[PET-OMat-S (machine-learned potential)] CsBiSSe (R3m), -1.6% biaxial strain in the (0001) plane: strain-induced change in total energy = 3.088 meV per atom, average in-plane stress (tensile positive) = -0.965 GPa
[r²SCAN] In4Al3NAs6 (R3m), +4.5% biaxial strain in (0001), no Poisson relaxation: strain-induced change in total energy = 45.02 meV per atom, average in-plane stress (tensile positive) = 6.080 GPa
[PET-OMat-S (machine-learned potential)] L10 NiPt (P4/mmm), +1.5% shear deformation between [001] and [100]: strain-induced change in total energy = 1.039 meV per atom, shear stress = 1.670 GPa
[r²SCAN] Ag6AsPO8 (R3), -3% equibiaxial strain in (10-10): strain-induced change in total energy = 2.736 meV per atom, average in-plane stress (tensile positive) = -0.792 GPa
[rigid-ion Morse (force field)] Zr3GeO8 (I-42m), under uniaxial strain of +0.8% in the [001] direction: strain-induced change in total energy = 0.893 meV per atom, uniaxial tensile stress (negative in compression) = 3.189 GPa
[LDA] MnFeS2 (P-4m2), -1.5% biaxial strain in (001), no Poisson relaxation (remark: not the ground state; doubtful): strain-induced change in total energy = 3.616 meV per atom, average in-plane stress (tensile positive) = -2.881 GPa
[SevenNet-l3i5 (machine-learned potential)] Cr8Co (I4/mmm), -1.2% uniaxial strain along [100]: strain-induced change in total energy = 0.687 meV per atom, uniaxial tensile stress (negative in compression) = -1.612 GPa
[HSE06] Ni5AgIn9 (P31m), +1% equibiaxial strain in (0001) (remark: doubtful): strain-induced change in total energy = 2.349 meV per atom
[LDA] TaP (I41md), -0.8% uniaxial strain along [110]: strain-induced change in total energy = 1.456 meV per atom, uniaxial tensile stress (negative in compression) = -3.668 GPa
[MACE-MPA-0 (machine-learned potential)] Zr3Ta4C7 (R3m), -4.5% equibiaxial strain in (0001): strain-induced change in total energy = 101.7 meV per atom, average in-plane stress (tensile positive) = -31.81 GPa
[r²SCAN] Ti2Cu3 (I4/mmm), +0.5% biaxial strain in the (001) plane (remark: doubtful): strain-induced change in total energy = 0.380 meV per atom, average in-plane stress (tensile positive) = 0.683 GPa
[r2SCAN+D3(BJ)] tetraiodomethane (I-42m), under uniaxial strain of -0.8% in the [110] direction: strain-induced change in total energy = 0.116 meV per atom, uniaxial tensile stress (negative in compression) = -0.093 GPa
[MACE-MPA-0 (machine-learned potential)] Zr4AsSe5 (C2/m), +2.4% biaxial strain in the (001) plane, other dimensions held: strain-induced change in total energy = 11.54 meV per atom, average in-plane stress (tensile positive) = 3.025 GPa
[PET-OMAD-S (machine-learned potential)] Ag3AuCd2O8 (P-1), -3.6% biaxial strain in (010), no Poisson relaxation: strain-induced change in total energy = 29.23 meV per atom, average in-plane stress (tensile positive) = -11.63 GPa
[r²SCAN] antipolar orthorhombic zirconium(IV) oxide, +1.6% equibiaxial strain in (001) (remark: doubtful): strain-induced change in total energy = 6.908 meV per atom
[SevenNet-0 (machine-learned potential)] Ba2WCuO6 (I4/mmm), -1% equibiaxial strain in (001): strain-induced change in total energy = 1.893 meV per atom, average in-plane stress (tensile positive) = -2.212 GPa